Computed values

GGA-PBE run on La3Re2O10 (space group C2/m) finished: largest local moment = 0.15 μ_B, net magnetization = 0.00 T, min(E_non-FM) − E_FM = -1 meV per magnetic atom
r2SCAN+rVV10 run on CrTiV2O6 (space group R3) finished: largest local moment = 2.23 μ_B, net magnetization = 0.23 T, min(E_non-FM) − E_FM = -78 meV per magnetic atom
r2SCAN+U run on Li20Co11O32 (space group C2) (remark: the magnetic order is undecided) finished: largest local moment = 0.97 μ_B, net magnetization = 0.11 T, min(E_non-FM) − E_FM = -3 meV per magnetic atom
r²SCAN run on Na5Fe2Cr3S10 (space group C2/m) finished: largest local moment = 3.83 μ_B, net magnetization = 0.00 T, min(E_non-FM) − E_FM = -55 meV per magnetic atom
r²SCAN run on KCr5Te4Se4 (space group C2/m) finished: largest local moment = 3.04 μ_B, net magnetization = 0.50 T, magnitude of the spin polarisation P at the Fermi energy = 99 %, min(E_non-FM) − E_FM = 9 meV per magnetic atom
r²SCAN run on U4Tc7Si6 (space group Im-3m) finished: largest local moment = 0.95 μ_B, net magnetization = 0.11 T, magnitude of the spin polarisation P at the Fermi energy = 21 %, min(E_non-FM) − E_FM = 37 meV per magnetic atom
r2SCAN+U run on RbKMnFe4O9 (space group Cmcm) finished: largest local moment = 3.97 μ_B, net magnetization = 0.00 T, min(E_non-FM) − E_FM = -182 meV per magnetic atom
r2SCAN+U run on MgFeVO4 (space group Imma) finished: largest local moment = 3.76 μ_B, net magnetization = 0.48 T, min(E_non-FM) − E_FM = -137.9 meV per magnetic atom